1. KCuS (Pnma), Cd substituting for Cu, 1 in 8: r2SCAN+rVV10 theoretical widest gap near the Fermi level 1.096 eV, theoretical gap between filled and empty levels 0.166 eV
2. HfGe2SiO8 (Pm), Sb substituting for Si, 1 in 4: DFT-r2SCAN lattice constant a 4.503 Å, lattice constant b 2.939 Å, lattice constant c 9.054 Å, mean distance from the doped site to its 6 nearest neighbours 2.013 Å, change in volume per atom 2.903 %